Computed values

- gaseous Sn(CH2SiMe3)Cl3, name: trichloro(trimethylsilylmethyl)tin: binary-encounter-Bethe (BEB) theory on Hartree-Fock orbitals with an ωB97M-V threshold (remark: not checked against measurements) electron-impact ionization rate constant (Maxwellian EEDF, T_e = 2 eV) 3.5e-16 m³/s, electron-impact ionization rate constant (Maxwellian EEDF, T_e = 3 eV) 3.7e-15 m³/s, electron-impact ionization rate constant (Maxwellian EEDF, T_e = 5 eV) 2.9e-14 m³/s, electron-impact ionization rate constant (Maxwellian EEDF, T_e = 10 eV) 1.7e-13 m³/s
- gaseous SbHMe, name: hydrido(methyl)antimony: binary-encounter-Bethe (BEB) theory on Hartree-Fock orbitals with an ωB97M-V threshold (remark: not checked against measurements) electron-impact ionization rate constant (Maxwellian EEDF, T_e = 2 eV) 6.2e-16 m³/s, electron-impact ionization rate constant (Maxwellian EEDF, T_e = 3 eV) 3.7e-15 m³/s, electron-impact ionization rate constant (Maxwellian EEDF, T_e = 5 eV) 1.8e-14 m³/s, electron-impact ionization rate constant (Maxwellian EEDF, T_e = 10 eV) 7.6e-14 m³/s
- gaseous MoHF, name: fluorohydridomolybdenum: binary-encounter-Bethe (BEB) theory on Hartree-Fock orbitals with an ωB97M-V threshold (remark: not checked against measurements; Hartree-Fock's electronic state may differ from DFT's) electron-impact ionization rate constant (Maxwellian EEDF, T_e = 2 eV) 2.5e-16 m³/s, electron-impact ionization rate constant (Maxwellian EEDF, T_e = 3 eV) 1.8e-15 m³/s, electron-impact ionization rate constant (Maxwellian EEDF, T_e = 5 eV) 1e-14 m³/s, electron-impact ionization rate constant (Maxwellian EEDF, T_e = 10 eV) 4.7e-14 m³/s
- gaseous GeF(OH)3, name: fluorotrihydroxygermane: binary-encounter-Bethe (BEB) theory on Hartree-Fock orbitals with an ωB97M-V threshold (remark: not checked against measurements) electron-impact ionization rate constant (Maxwellian EEDF, T_e = 2 eV) 3.5e-17 m³/s, electron-impact ionization rate constant (Maxwellian EEDF, T_e = 3 eV) 5e-16 m³/s, electron-impact ionization rate constant (Maxwellian EEDF, T_e = 5 eV) 5.1e-15 m³/s, electron-impact ionization rate constant (Maxwellian EEDF, T_e = 10 eV) 3.8e-14 m³/s
- gaseous Te(NMe2)2, name: bis(dimethylamido)tellurium: binary-encounter-Bethe (BEB) theory on Hartree-Fock orbitals with an ωB97M-V threshold (remark: not checked against measurements) electron-impact ionization rate constant (Maxwellian EEDF, T_e = 2 eV) 1e-15 m³/s, electron-impact ionization rate constant (Maxwellian EEDF, T_e = 3 eV) 6.2e-15 m³/s, electron-impact ionization rate constant (Maxwellian EEDF, T_e = 5 eV) 3.3e-14 m³/s, electron-impact ionization rate constant (Maxwellian EEDF, T_e = 10 eV) 1.5e-13 m³/s
- gaseous ReI5, name: rhenium pentaiodide: binary-encounter-Bethe (BEB) theory on Hartree-Fock orbitals with an ωB97M-V threshold (remark: not checked against measurements; its ionization threshold is unsure; Hartree-Fock's electronic state may differ from DFT's) electron-impact ionization rate constant (Maxwellian EEDF, T_e = 2 eV) 1.7e-15 m³/s, electron-impact ionization rate constant (Maxwellian EEDF, T_e = 3 eV) 1.2e-14 m³/s, electron-impact ionization rate constant (Maxwellian EEDF, T_e = 5 eV) 6.3e-14 m³/s, electron-impact ionization rate constant (Maxwellian EEDF, T_e = 10 eV) 2.7e-13 m³/s
- gaseous As(SiH3)2, name: bis(silyl)arsenic: binary-encounter-Bethe (BEB) theory on Hartree-Fock orbitals with an ωB97M-V threshold (remark: not checked against measurements) electron-impact ionization rate constant (Maxwellian EEDF, T_e = 2 eV) 5.5e-16 m³/s, electron-impact ionization rate constant (Maxwellian EEDF, T_e = 3 eV) 4e-15 m³/s, electron-impact ionization rate constant (Maxwellian EEDF, T_e = 5 eV) 2.3e-14 m³/s, electron-impact ionization rate constant (Maxwellian EEDF, T_e = 10 eV) 1.1e-13 m³/s
- gaseous SeO2F, name: fluorodioxoselenium: binary-encounter-Bethe (BEB) theory on Hartree-Fock orbitals with an ωB97M-V threshold (remark: not checked against measurements; its ionization threshold is unsure) electron-impact ionization rate constant (Maxwellian EEDF, T_e = 2 eV) 2.9e-17 m³/s, electron-impact ionization rate constant (Maxwellian EEDF, T_e = 3 eV) 3.8e-16 m³/s, electron-impact ionization rate constant (Maxwellian EEDF, T_e = 5 eV) 3.7e-15 m³/s, electron-impact ionization rate constant (Maxwellian EEDF, T_e = 10 eV) 2.7e-14 m³/s
- gaseous SiHBr3, name: tribromosilane: binary-encounter-Bethe (BEB) theory on Hartree-Fock orbitals with an ωB97M-V threshold (remark: not checked against measurements) electron-impact ionization rate constant (Maxwellian EEDF, T_e = 2 eV) 3.1e-16 m³/s, electron-impact ionization rate constant (Maxwellian EEDF, T_e = 3 eV) 3e-15 m³/s, electron-impact ionization rate constant (Maxwellian EEDF, T_e = 5 eV) 2.1e-14 m³/s, electron-impact ionization rate constant (Maxwellian EEDF, T_e = 10 eV) 1.1e-13 m³/s
- gaseous NiCl2(NH3), name: amminedichloronickel: binary-encounter-Bethe (BEB) theory on Hartree-Fock orbitals with an ωB97M-V threshold (remark: not checked against measurements; Hartree-Fock's electronic state may differ from DFT's) electron-impact ionization rate constant (Maxwellian EEDF, T_e = 2 eV) 2.4e-16 m³/s, electron-impact ionization rate constant (Maxwellian EEDF, T_e = 3 eV) 2.2e-15 m³/s, electron-impact ionization rate constant (Maxwellian EEDF, T_e = 5 eV) 1.5e-14 m³/s, electron-impact ionization rate constant (Maxwellian EEDF, T_e = 10 eV) 8.1e-14 m³/s
- gaseous InCl(PH3), name: chloro(phosphine)indium: binary-encounter-Bethe (BEB) theory on Hartree-Fock orbitals with an ωB97M-V threshold (remark: not checked against measurements) electron-impact ionization rate constant (Maxwellian EEDF, T_e = 2 eV) 5.4e-16 m³/s, electron-impact ionization rate constant (Maxwellian EEDF, T_e = 3 eV) 3.9e-15 m³/s, electron-impact ionization rate constant (Maxwellian EEDF, T_e = 5 eV) 2.2e-14 m³/s, electron-impact ionization rate constant (Maxwellian EEDF, T_e = 10 eV) 1e-13 m³/s
- gaseous TiCl3(OPh), name: trichloro(phenoxo)titanium: binary-encounter-Bethe (BEB) theory on Hartree-Fock orbitals with an ωB97M-V threshold (remark: not checked against measurements; Hartree-Fock's electronic state may differ from DFT's) electron-impact ionization rate constant (Maxwellian EEDF, T_e = 2 eV) 5.2e-16 m³/s, electron-impact ionization rate constant (Maxwellian EEDF, T_e = 3 eV) 4.3e-15 m³/s, electron-impact ionization rate constant (Maxwellian EEDF, T_e = 5 eV) 2.9e-14 m³/s, electron-impact ionization rate constant (Maxwellian EEDF, T_e = 10 eV) 1.6e-13 m³/s
- gaseous Sb(SiH3), name: (silyl)antimony: binary-encounter-Bethe (BEB) theory on Hartree-Fock orbitals with an ωB97M-V threshold (remark: not checked against measurements) electron-impact ionization rate constant (Maxwellian EEDF, T_e = 2 eV) 8.7e-16 m³/s, electron-impact ionization rate constant (Maxwellian EEDF, T_e = 3 eV) 5.1e-15 m³/s, electron-impact ionization rate constant (Maxwellian EEDF, T_e = 5 eV) 2.5e-14 m³/s, electron-impact ionization rate constant (Maxwellian EEDF, T_e = 10 eV) 9.7e-14 m³/s
- gaseous Li(Me-amd), name: (N,N'-dimethylacetamidinato)lithium: binary-encounter-Bethe (BEB) theory on Hartree-Fock orbitals with an ωB97M-V threshold (remark: not checked against measurements) electron-impact ionization rate constant (Maxwellian EEDF, T_e = 2 eV) 1.1e-15 m³/s, electron-impact ionization rate constant (Maxwellian EEDF, T_e = 3 eV) 5.6e-15 m³/s, electron-impact ionization rate constant (Maxwellian EEDF, T_e = 5 eV) 2.8e-14 m³/s, electron-impact ionization rate constant (Maxwellian EEDF, T_e = 10 eV) 1.2e-13 m³/s
- gaseous FeCp, name: (cyclopentadienyl)iron: binary-encounter-Bethe (BEB) theory on Hartree-Fock orbitals with an ωB97M-V threshold (remark: not checked against measurements; Hartree-Fock's electronic state may differ from DFT's; a ground state's spin is unsure) electron-impact ionization rate constant (Maxwellian EEDF, T_e = 2 eV) 1.5e-15 m³/s, electron-impact ionization rate constant (Maxwellian EEDF, T_e = 3 eV) 6.9e-15 m³/s, electron-impact ionization rate constant (Maxwellian EEDF, T_e = 5 eV) 3e-14 m³/s, electron-impact ionization rate constant (Maxwellian EEDF, T_e = 10 eV) 1.2e-13 m³/s
- gaseous InF, name: indium monofluoride: binary-encounter-Bethe (BEB) theory on Hartree-Fock orbitals with an ωB97M-V threshold (remark: not checked against measurements) electron-impact ionization rate constant (Maxwellian EEDF, T_e = 2 eV) 1.4e-16 m³/s, electron-impact ionization rate constant (Maxwellian EEDF, T_e = 3 eV) 1e-15 m³/s, electron-impact ionization rate constant (Maxwellian EEDF, T_e = 5 eV) 6.2e-15 m³/s, electron-impact ionization rate constant (Maxwellian EEDF, T_e = 10 eV) 3.1e-14 m³/s